According to optB88-vdW, ZrSnS$_4$(110) in #74 (7.7-Å-thick slab) has a CBM depth below vacuum of 5.49 eV. According to r2SCAN+SOC, CaAuGa(001) in #12 (10.7-Å-thick slab) (remark: doubtful: it includes the strain energy of another functional's geometry) has a surface energy of 0.66 J m-2. According to LDA, a Ta$_{\mathrm{Ge}}$ center in GeBi$_2$Te$_4$ in #166 (1/4 substitution) (remark: doubtful: it includes the strain energy of another functional's geometry) has a ΔE$_{sub}$ of 1.74 eV. According to SG4, SrZn$_2$AlSi(100) in #107 (10.6-Å-thick slab) has an average DOS within approximately ±0.2 eV of the Fermi level of 0.305 states/eV per atom.